First-principles data

GeSi3O8 (C2), -0.75% biaxial strain in the (001) plane
functional: PBEsol
longest O bond length in the first coordination shell: 1.743 Å